Computed values

## triclinic BaSr3La4N4Se4 (P1, #1)
sX-LDA results
remark: doubtful: it includes the strain energy of another functional's geometry
energy of mixing from BaLaNSe and SrLaNSe in the Pca21 structure: 8.709 meV/atom